At the vdW-DF-C09 level, BaPdO3 in P63/mmc shows a structural energy difference relative to the P63mc form of 2.93 meV per atom.